First-principles data

We ran rev-vdW-DF2 on the band of the Hf-O stretch of O bonded to C and Hf (mixed with the O-C stretch of CH3 bonded to O; one mode per cell) at the reacting site after the step O-H* + O-Hf(OMe)3* → (O)2Hf(OMe)2* + MeOH (earlier: Hf(OMe)4 monomer binds at O-H and loses OMe as MeOH) on amorphous SiO₂ with a surface OH density of 4.1 nm⁻² (1.5 nm² cell) (remark: not checked against measurements; one small patch, and a learned potential made the glass; the product may have lower forms) and found that its infrared intensity (per cell, field normal to the surface) is 41 km/mol. When the band of the Hf-O stretch of OH bonded to two Hf (the lower in wavenumber of 2 such; one mode per cell) at the reacting site after the step O-H* + HfCl4 → O-HfCl3* + HCl on hydroxylated monoclinic HfO2(-111), with 2.3 terminal OH and 2.3 bridging OH per nm² (1.3 nm² cell) is calculated with PBEsol (remark: not checked against measurements; the product may have lower forms; less sure, as it couples to atoms that were held; rough, from few k-points), the infrared intensity (per cell, summed over both in-plane directions) is 97 km/mol. When the band of the Si-H stretch of SiH bonded to Ge and two Si (one mode per cell) at the reacting site after the step SiH3Cl(g) → SiH2Cl* + H* (at the two atoms of one dimer (bare Si and bare Ge)) on bare silicon (001) surface with a 2×1 reconstruction (2.4 nm² cell) is calculated with PBEsol (remark: not checked against measurements; the product may have lower forms), the infrared intensity (per cell, field normal to the surface) is 7.6 km/mol. When the band of the symmetric C-H stretch of CH2 bonded to O and Ru (one mode per cell) at the reacting site after the step OMe* → H2C=O* + H* (earlier: OMe is adsorbed alone) on bare Ru(0001) (1.0 nm² cell) is calculated with rev-vdW-DF2 (remark: not checked against measurements; the product may have lower forms), the infrared intensity (per cell, field normal to the surface) is 6.5 km/mol. When the band of the rock of CH3 bonded to Sn (the lower in wavenumber of 2 such; 3 modes per cell) at the reacting site before the step O-SnMe3* + H2O → O-SnMe2(OH)* + CH4 (earlier: SnMe4 binds at O-H and loses Me as CH4) on amorphous InGaZnO₄ with a surface OH density of 6.9 nm⁻² (1.2 nm² cell) is calculated with PBEsol (remark: not checked against measurements; one small patch, and a learned potential made the glass), the infrared intensity (per cell, field normal to the surface) is 2.5 km/mol. We ran r²SCAN+rVV10 on the band of the Al-C stretch of CH3 bonded to Al and Mo (mixed with the Mo-C stretch of CH3 bonded to Al and Mo; one mode per cell) at the reacting site after the step AlMe3 → AlMe2* + Me* on adsorbate-free Mo(110) (1.1 nm² cell) (remark: not checked against measurements; the product may have lower forms) and found that its infrared intensity (per cell, field normal to the surface) is 3.2 km/mol. We ran PBEsol on the band of the C-C stretch of CH bonded to two C and Ru (the lower in wavenumber of 2 such; one mode per cell) at the reacting site after the step RuCp2 → Ru(C5H5)* + C5H5* on adsorbate-free Ta(110) (1.2 nm² cell) (remark: not checked against measurements; the product may have lower forms) and found that its infrared intensity (per cell, field normal to the surface) is 1.4 km/mol. When the band of the antisymmetric N-C stretch of CH3 bonded to N (mixed with the rock of CH3 bonded to N; the higher in wavenumber of 2 such; 3 modes per cell) at the reacting site after the step N-H* + Hf(NMe2)4 → N-Hf(NMe2)3* + HNMe2 on amorphous Si3N4 with 4.3 NH2 and 4.3 NH per nm² (1.2 nm² cell) is calculated with r²SCAN+rVV10 (remark: not checked against measurements; one small patch, and a learned potential made the glass; the product may have lower forms), the infrared intensity (per cell, field normal to the surface) is 12 km/mol. We ran PBEsol on the band of the umbrella of CH3 bonded to C (2 modes per cell) at the reacting site after the step ZnEt2 → ZnEt* + Et* on adsorbate-free Ir(111) (1.0 nm² cell) (remark: not checked against measurements; the product may have lower forms) and found that its infrared intensity (per cell, field normal to the surface) is 2.2 km/mol. When the band of the Ga-N stretch of NH2 bonded to Ga (mixed with the torsion of NH2 bonded to Ga; 11 modes per cell) on GaN(0001) covered by 3/4 ML NH₂ + 1/4 ML NH₃ at Ga atop sites (1.0 nm² cell) is calculated with PBEsol (remark: not checked against measurements; the slab has an unscreened polarization field), the infrared intensity (per cell, field normal to the surface) is 59 km/mol. When the band of the Hf-O stretch of O bonded to Hf and three La (mixed with the La-O stretch of O bonded to Hf and three La; one mode per cell) at the reacting site before the step O-H* + O-HfCl3* → (O)2HfCl2* + HCl (earlier: HfCl4 binds at O-H and loses Cl as HCl) on hydroxylated (0001) surface of hexagonal La₂O₃ with 10.0 OH groups per square nanometer (1.2 nm² cell) is calculated with r²SCAN+rVV10 (remark: not checked against measurements; one of several forms of this termination), the infrared intensity (per cell, field normal to the surface) is 88 km/mol. We ran rev-vdW-DF2 on the band of the antisymmetric deformation of CH3 bonded to N (12 modes per cell) at the reacting site after the step O-H* + Hf(NMe2)4 → O-Hf(NMe2)3* + HNMe2 on Si₀.₅Ge₀.₅(100) with each dimer bearing OH at its Si end and H at its Ge end, on alternating sides from dimer to dimer along the row (1.2 nm² cell) (remark: not checked against measurements; one random arrangement of the alloy; the product may have lower forms) and found that its infrared intensity (per cell, field normal to the surface) is 23 km/mol. When the band of the bend of OH bonded to two Al (the highest in wavenumber of 4 such; one mode per cell) at the reacting site after the step O-SiMe3* + ZnEt2 → O-ZnEt* + SiMe3Et (earlier: SiMe3(NMe2) binds at O-H and loses NMe2 as HNMe2) on hydroxylated α-Al₂O₃(0001) (15.3 bridging OH/nm²) (1.4 nm² cell) is calculated with rev-vdW-DF2 (remark: not checked against measurements; the product may have lower forms), the infrared intensity (per cell, field normal to the surface) is 21 km/mol.